According to CHGNet 0.3.0 (machine-learned potential), ordered Mg0.5Zn0.5O (P3m1) (+3% biaxial strain in the (0001) plane, other dimensions held) has an energy relative to the unstrained cell of 17.46 meV/atom and a mean in-plane stress, positive in tension of 7.164 GPa. According to PBEsol, NaLaScNbO6 (C2/m) (+3% uniaxial strain along [100]) has an energy relative to the unstrained cell of 7.418 meV/atom and a uniaxial stress, positive in tension of 6.305 GPa.